DFT results

KTl2NpBr8 (space group C2/m, no. 12) was studied in hybrid DFT (HSE06), where its calculated min. direct gap equals 1.21 eV.
Within r2SCAN+U shifted to the HSE06 gap, LiCrF4 (space group I4_1md, no. 109) is found to have an index of refraction at 589 nm for light polarized perpendicular to the c-axis of 1.54 and a refractive index for 589 nm light polarised parallel to the c-axis of 1.57.